DFT results

L12 ZrPt3 in Pm-3m / PBEsol / E_f: -1.06 eV per atom; vs experiment: ZrPt3 (P63/mmc): formation enthalpy -552 kJ/mol (298 K)
TaTe2H in R3m / rev-vdW-DF2 / average volume per atom: 20.5 A^3/atom
V3HfCN3 in I4mm, on the lattice of Ti3HfCN3 / PBEsol+DMFT / largest long-lived d-shell local moment in the paramagnetic state: 0.825 μ_B / largest instantaneous d-shell moment m_inst: 1.903 μ_B / effective mass enhancement: 2.164
V2CuGa in P4/mmm / r2SCAN / E_f: -0.16 eV per atom
LiScSSe in P3m1 / LDA / theoretical E_gap: 1.45 eV
Zr3S5Te in P31m / rVV10 / conduction-band effective mass: 0.64 mₑ
KGeP in R3m / r2SCAN / density ρ: 3.136 g/cm^3 / average nearest-neighbor distance ⟨dNN⟩: 2.717 angstrom / a-axis length: 3.731 angstrom / lattice parameter c: 18.80 angstrom / mean bond length between the P site and its 3 nearest neighbours: 2.437 angstrom
Os3As2 in P-3m1 / PET-OMat-S (machine-learned potential) (remark: without LO-TO splitting) / maximum zone-center phonon frequency (no LO-TO splitting): 259 cm-1
RbLiCd3O4 in Cm / HSE06 / average volume per atom: 15.6 A^3/atom
Pb3Mg2Se2Te3 in Imm2 / PBEsol (remark: without LO-TO splitting) / maximum zone-center phonon frequency (no LO-TO splitting): 225 cm-1
GaAl2N2P in Cm / HSE06 (remark: doubtful: it includes the strain energy of another functional's geometry) / E_f: -0.82 eV per atom
Ba2LaTaO6 in R-3 / PBEsol / lowest Γ-point phonon frequency excluding acoustic modes (imaginary reported as negative): 31.66 cm-1